Computed values

[PET-OMat-S (machine-learned potential)] α-quartz GeO2 (space group P3221), (0001) surface, 7.6 Å film: surface energy per unit area = 0.84 J/m^2
[DFT-PBEsol] bcc Nb(110) surface, 14.0 Å film (remark: doubtful: it includes the strain energy of another functional's geometry): surface energy per unit area = 2.31 J/m^2; vs measured: Nb (Im-3m): mean surface energy 2.1 J/m² (high temperature, near melting point)
[DFT-r2SCAN] tetragonal Al3NiRu(110) surface (space group I4mm, no. 107), 8.6 Å film: surface energy per unit area = 1.72 J/m^2
[DFT-PBE] tetragonal AgInSe2(110) surface, 6.6 Å film: surface energy per unit area = 0.26 J/m^2
[DFT (LDA)] trigonal Cu2HfP2(0001) surface (space group P-3m1, no. 164), 6.1 Å film (remark: doubtful: it includes the strain energy of another functional's geometry): surface energy per unit area = 0.87 J/m^2
[PET-OMat-S (machine-learned potential)] trigonal ordered MnS0.5Se0.5(11-20) surface (space group P3m1, no. 156), 8.0 Å film (remark: not the ground state): surface energy per unit area = 0.37 J/m^2
[DFT (LDA)] orthorhombic AlAs2In2Sb(010) surface (space group Imm2, no. 44), 8.6 Å film: surface energy per unit area = 0.66 J/m^2
[DFT-PBE] Ga2NP (space group P3m1), (11-20) surface, 5.3 Å film: surface energy per unit area = 0.54 J/m^2